compound, symmetry, functional, remark, result
Zn2Ge2PAs3, C2, DFT-r2SCAN, -, orientationally averaged effective hole mass (harmonic average) 0.136 m0
PbZrO4, #109, r2SCAN+rVV10, -, orientationally averaged effective hole mass (harmonic average) 1.849 m0
SrBa3S4, P4/mmm, DFT-PBEsol, -, orientationally averaged effective hole mass (harmonic average) 0.541 m0; G_VRH 27.40 GPa; isotropic Young's modulus in the Voigt–Reuss–Hill (VRH) scheme 69.01 GPa; elastic stiffness coefficient c11 82.11 GPa; elastic stiffness coefficient c12 43.42 GPa
BiSeO, #139, DFT-r2SCAN, doubtful, orientationally averaged effective hole mass (harmonic average) 0.628 m0